DFT results

Calculations on Au₂In₃Sb in R3m, No. 160 with r2SCAN+D3(BJ) yield a calculated electronic band gap of 0.00 eV.